Computed values

Within r²SCAN+D3(BJ)-ATM, Ba₂Pt₂Pd₂P₃ (I4̄m2, #119) is found to have a cell volume per atom of 20.1 Å3/atom.

Within SevenNet-0 (machine-learned potential), CuAl₆ (I4/mmm, #139) (biaxial ε∥ = -1.5%, (001) plane) is found to have a cell volume per atom of 15.5 Å3/atom.

ScRhGe (P6̄2m, #189) (-1.6% uniaxial strain parallel to [112̄0]) was studied in r²SCAN, where its cell volume per atom equals 16.3 Å3/atom.

KFeSe₂ (C2/c, #15) was studied in r²SCAN, where its cell volume per atom equals 28.0 Å3/atom.

Within SevenNet-0 (machine-learned potential), NaNdSe₂ (R3̄m, #166) is found to have a cell volume per atom of 28.0 Å3/atom.

Fe₃Co₂Ni₇ (C2, #5) was studied in r²SCAN, where its cell volume per atom equals 10.9 Å3/atom.

Within PET-OMat-S (machine-learned potential), Ta2Nb2MoP5 (P-6m2) is found to have a cell volume per atom of 15.7 Å3/atom.

Within PET-OMat-S+D3(BJ) (machine-learned potential), Mg₂AlSbN₄ (Pmn2₁, #31) (+0.75% uniaxial strain parallel to [001]) is found to have a cell volume per atom of 12.6 Å3/atom.

Within r²SCAN, CsRbLi2SnO4 (P-1) is found to have a cell volume per atom of 17.1 Å3/atom.

Within r²SCAN, Ga4AlInN6 (R3) is found to have a cell volume per atom of 11.9 Å3/atom.

HfTa₂C (Cmmm, #65) (+2% uniaxial strain parallel to [100]) was studied in GGA-PBEsol, where its cell volume per atom equals 15.9 Å3/atom.

Au2SnSb (P4/mmm) was studied in GGA-PBEsol, where its cell volume per atom equals 22.6 Å3/atom.